Calculated properties

MACE-MPA-0 (machine-learned potential) run on Sn4Te5 in I4/m finished: min. optical phonon freq. at Γ (imag. as negative) = -30.46 cm⁻¹
GGA-PBEsol run on LaFCl2 in C2/c, on the lattice of TbFCl2 finished: mean NN distance = 2.499 angstrom, La-site bond length averaged over the 2 nearest neighbours = 2.232 angstrom
WC run on WTa2Mo3 in Cmm2 finished: ΔHf = 0.0 eV atom⁻¹
PBEsol+DMFT run on Mn3HgTe4 in P1, +1.5% uniaxial strain along [010] finished: largest lasting magnetic moment of any d shell in the paramagnetic regime = 4.812 μ_B, largest unscreened (instantaneous) d-shell local moment = 4.832 μ_B
optB88-vdW run on SnNI in P4/nmm finished: ΔHf = 0.1 eV atom⁻¹
OFR2 run on Co2C in Pnnm, +1.2% uniaxial strain along [100] finished: mean density of states in a window of roughly ±0.2 eV centred on EF = 0.973 states/eV per atom, strain energy = 0.897 meV/atom, axial stress under uniaxial loading (tensile positive) = 2.586 GPa
PBEsol+SOC run on TaMnIrNi in Pmmm, on the lattice of VMnIrNi finished: net spin moment = 0.5 μ_B/atom
GGA-PBEsol run on PdIn in R-3m finished: cell volume per atom = 17 Å3/atom
r²SCAN+rVV10 run on Cu3Sn in P63/mmc, -1.5% biaxial strain in the (11-20) plane finished: mean density of states in a window of roughly ±0.2 eV centred on EF = 0.270 states/eV per atom, average in-plane stress (σxx + σyy)/2 (tensile > 0) = -2.588 GPa
GGA-PBEsol run on SrPtTeO6 in P312 finished: mh* (harmonic average over directions) = 2.651 m_e, modulus of rigidity (Hill average) = 45.95 GPa, E_VRH = 120.2 GPa, stiffness matrix element C11 = 218.7 GPa, stiffness matrix element C12 = 114.0 GPa
vdW-DF2 run on Cs2K2Na3LiTe4 in Fmm2 finished: calculated energy gap = 1.7 eV
sX-LDA run on stannite Cu2CdSiTe4 in I-42m finished: calculated energy gap = 1.3 eV